GaAlO2 [R-3m], -1.2% uniaxial strain along [1-100] / DFT (r2SCAN) / softest optical mode frequency at q = 0 (negative if unstable): 120.7 1/cm
barium zinc copper oxide (Ba$_{4}$ZnCuO$_{6}$) [C2/m, #12] / DFT (r2SCAN) / softest optical mode frequency at q = 0 (negative if unstable): 56.82 1/cm
In$_{4}$PAs$_{2}$Sb [P-4m2, #115] / DFT-LDA / softest optical mode frequency at q = 0 (negative if unstable): 38.08 1/cm
La$_{2}$PdZnAs$_{2}$O$_{2}$ [P-4m2, #115], -0.8% [100] uniaxial strain / MACE-MPA-0 (machine-learned potential) / softest optical mode frequency at q = 0 (negative if unstable): 57.63 1/cm